DFT results

crystal  space group  case  functional  volume [Å3/atom]
wurtzite SiGe  P63mc  -2% uniaxial strain along [1-100]  PW91  22